Calculated properties

At the r2SCAN level, Zr0.53Nb0.22B0.25 metallic glass (remark: a learned potential made the glass) shows a Kubo-Greenwood dc resistivity at T = 300 K of 170 micro-ohm cm. At the r2SCAN level, amorphous Mo44B40N10W6 (remark: a learned potential made the glass) shows a Kubo-Greenwood dc resistivity at T = 300 K of 168 micro-ohm cm.